compound	symmetry	system	theory	effective mass of electrons [m₀]
Al<sub>2</sub>GaInO<sub>6</sub>	R3	+3% uniaxial strain along [11-20]	optB88-vdW	0.29